Simulation summary

## strontium disilicide (SrSi2) (P4_332, cubic), (001) slab, film thickness 6.5 Å
r²SCAN+D4 results
surface formation energy: 1.00 J/m^2

## iron monoaluminide (FeAl) (Pm-3m, cubic), (110) slab, film thickness 6.0 Å
PET-OMat-S (machine-learned potential) results
surface formation energy: 1.96 J/m^2

## B2 VMn, (110) slab, film thickness 8.1 Å
GGA-PBEsol results
remark: doubtful: it includes the strain energy of another functional's geometry
surface formation energy: 3.44 J/m^2

## MgCdS2 (R-3m), (11-20) surface, 7.6 Å film
PET-MAD-S 1.6 (machine-learned potential) results
surface formation energy: 0.84 J/m^2